crystal	space group	case	functional	remark	result
GeSb2O6	P-31m	-	MACE-MPA-0 (machine-learned potential)	-	elastic constant C$_{44}$ 32.10 GPa; VRH Poisson's ratio 0.283; speed of sound (longitudinal, polycrystalline) 5.173 km/s; transverse elastic wave velocity in the polycrystal 2.844 km/s; θ$_D$ from the mean sound velocity 391.2 K
B2 MnNi	Pm-3m	-	r2SCAN	-	net magnetization 2.4 μ_B/atom
HfPtS$_4$	P3m1, #156	with the lattice vectors of HfSnS$_4$	HSE06	-	calculated smallest valence-to-conduction band gap at the same k-point 2.287 eV
ordered Sc$_{0.75}$Al$_{0.25}$N	P4/mmm, #123	-	PBE	doubtful: the gap is so narrow that the bands may be crossed or inverted	calculated smallest valence-to-conduction band gap at the same k-point 0.136 eV